DFT results

r²SCAN run on Nb3MoCo3 (space group P6mm) (remark: doubtful) finished: mixing enthalpy with respect to P6/mmm Mo4Co3 and P6/mmm Nb4Co3 = -41.53 meV per atom